Calculated properties

BiCuBa (space group I4₁md)
functional: DFT-r2SCAN
ΔEf: -0.6 eV/atom

MgCdZn2Te4 (space group R3m), (11-20) surface, 8.8 Å film
functional: r²SCAN+D3(BJ)-ATM
remark: doubtful: it includes the strain energy of another functional's geometry
specific surface energy: 0.4 J/m²

CuSbSe (space group Pnma)
functional: DFT (LDA)
remark: doubtful: it includes the strain energy of another functional's geometry
ΔEf: -0.1 eV/atom

TiHf₂Ge₂ (space group C2/m)
functional: DFT-PBEsol
ΔEf: -0.6 eV/atom

BiInPd₂Zr₂ (space group I4̄2d)
functional: PET-OMAD-S (machine-learned potential)
K0: 112 GPa

Sn₃GaAg₄Sr₂ (space group C222), Ba on the Sr site, 1 of 6 replaced
functional: DFT-r2SCAN
electronic density of states near the Fermi level (within about 0.4 eV): 0.440 states/eV per atom

CuZnGa₂In₂O₈ (space group Pm)
functional: DFT-r2SCAN
mean separation ⟨d⟩ between zinc and its 4 closest neighbors: 1.965 Å
mean separation ⟨d⟩ between copper and its 4 closest neighbors: 2.002 Å

Ni₂YMgSi₂ (101̄0) (space group P3̄m1), 10.5 Å thick film
functional: DFT-HSE06
remark: doubtful: it includes the strain energy of another functional's geometry
specific surface energy: 2.0 J/m²

Co2ZnSn4 (space group R-3m), (10-11) surface, 3.6 Å film
functional: HISS
remark: doubtful: it includes the strain energy of another functional's geometry
specific surface energy: 1.0 J/m²

ordered Ba₁.₅Sr₀.₅CaTcO₆ (space group P4̄)
functional: SevenNet-0 (machine-learned potential)
highest phonon frequency at q = 0 for the cell used in the calculation: 740.0 cm⁻¹
mixing enthalpy with respect to I4/m Ba₂CaTcO₆ and I4/m Sr₂CaTcO₆: 6.841 meV atom⁻¹

CuNaRbP (space group P2₁/m)
functional: DFT-PBEsol
K0: 19 GPa

ordered Cs₀.₅Rb₀.₅SbS₂ (100) (space group C2), 15.8 Å thick film
functional: DFT-PBEsol
electron affinity: 2.5 eV

ordered WSTe₀.₇₅Se₀.₂₅ (space group Cm)
functional: PET-MAD-S 1.6+D3(BJ) (machine-learned potential)
ΔEf: -0.6 eV/atom

Al₃ScAs₄S₁₆ (space group I4̄)
functional: DFT-r2SCAN
mean atomic volume: 25 Å³ per atom

full-Heusler Fe₂MnSi, Zn on the Mn site, 1 of 8 replaced
functional: DFT-PBEsol
a: 5.522 Å
mean distance between the dopant and its 8 nearest neighbours: 2.428 Å
ΔV_atom/V_atom: 0.111 %

Sb₂Te₃, two-dimensional structure
functional: optB86b-vdW
E_vac − E_VBM: 5.1 eV